r2SCAN predicts that the oxygen vacancy with added fluorine near the interface between Al2O3 and (001) germanium (0.4 Å into the amorphous Al2O3 from interface 1, the upper (001) face of Ge against Al2O3) (remark: one site in one model; a metastable level in HSE06; includes a wider rearrangement of the stack; the same calculation in HSE06 missed its lab check) has a transition level above valence band of Ge (+1/0) of 0.21 eV.
HISS gives interstitial H near the interface of pseudomorphic Ge on Si(001) (0.0 Å into the Si from interface 1, bonded to 1 Ge + 1 Si at charge +1, bonded to 1 Si at charge -1) (remark: one site in one model; a metastable level in HSE06; the same calculation in HSE06 missed its lab check) a transition level above valence band of Ge (+1/0) of 0.33 eV.
HSE06 predicts that a Ge monovacancy near the interface between HfO2 and Ge(001) (0.5 Å into the Ge from interface 1, the upper (001) face of Ge against HfO2, at a site bonded to 2 Ge + 2 O) (remark: one site in one model; one charge is only metastable; includes a wider rearrangement of the stack; not converged with the cell's size; this method missed its lab check) has a transition level above valence band of Ge (-3/-4) of 1.03 eV, a transition level below conduction band of Ge (-3/-4) of -0.36 eV, a transition level above valence band of amorphous HfO2 (-3/-4) of 2.91 eV and a transition level below conduction band of amorphous HfO2 (-3/-4) of 2.64 eV.
TASK gives a regular Ge-Ge bond near the nitrided GeO2/Ge(001) interface (0.1 Å into the amorphous GeO2 from interface 2, at a site bonded to 3 Ge + 1 O) (remark: one site in one model; a metastable level in HSE06; not converged with the cell's size; the same calculation in HSE06 missed its lab check) a transition level above valence band of Ge (-1/-2) of 0.39 eV.